| crystal | space group | theory | computed E$_{onset}$ − E$_g$ [eV] | energy at which direct absorption first reaches 10 per micrometre [eV] | absorption coefficient at 589 nm from direct transitions [per μm] | ideal solar cell efficiency for a 0.5 μm thick absorber with direct absorption only [%] |
|---|---|---|---|---|---|---|
| trigonal ZnGeSe$_2$ | P3m1, no. 156 | r2SCAN+rVV10 shifted to the HSE06 gap | 0.25 | 2.13 | 7.2 | 20.8 |
| orthorhombic Zr$_2$Br$_3$Cl | Pmn2$_1$, no. 31 | r2SCAN+rVV10 shifted to the HSE06 gap | 0.18 | 1.40 | 17 | 28.0 |
| triclinic YPSe$_2$S$_2$ | P$\bar{1}$, no. 2 | r2SCAN+rVV10 shifted to the HSE06 gap | 0.37 | 3.66 | 0.00 | 5.0 |
| Rb2Li2ThTe4 | C2/m | r2SCAN+rVV10 shifted to the HSE06 gap | 0.23 | 3.05 | 0.12 | 16.2 |